At the PBEsol level, Sb substituting for Ge (14-fold site) in MnRu4Ge3 in I4/mmm (1 in 12) shows a substitution energy of 1.16 eV.